Calculated properties

amorphous-phase InGaZnO4, Zn atom (bonded to 4 O; 2.97 Å from the defect) at an O vacancy (charge +2; the missing O was bonded to 1 Ga and 2 Zn; nearest metals Zn at 2.3 Å, Zn at 3.0 Å, Ga at 3.4 Å, Zn at 3.5 Å and Ga at 3.6 Å) by HSE06 on r²SCAN geometries (remark: such values missed their lab check; a learned potential made the glass; includes a lasting rearrangement of the glass) -> ⁶⁷Zn quadrupolar coupling constant C_Q 33.7 MHz
α-cristobalite SiO2(101) with 4.9 NH2 per nm², band of the rock of NH2 bonded to Si (2 modes per cell) at the reacting site after the step N-H* + Hf(NEtMe)4 → N-Hf(NEtMe)3* + HNEtMe, 1.6 nm² cell by PBEsol (remark: not checked against measurements; one of several forms of this termination; the product may have lower forms) -> IR intensity per cell with the field normal to the surface 0.8 km/mol